Crystal & Space group & System & Functional & Mean electron effective mass [electron masses] & experiment \\
\hline
ordered Ga₀.₅Al₁.₅O₃ & #146 & (0001) in-plane biaxial strain of +2.4%, no out-of-plane cell relaxation & PBE & 0.34 & - \\
hafnium germanate & #115 & - & r2SCAN & 0.29 & - \\
Ba3ZrTi2O9 & P4mm & at 5 GPa & vdW-DF2 & 0.66 & - \\
defect chalcopyrite cadmium indium telluride & #82 & +1.6% [001] uniaxial strain & PBE & 0.09 & unstrained CdIn2Te4 (I-4): electron mass = 0.15 m_e (approximate, thermoelectric power) \\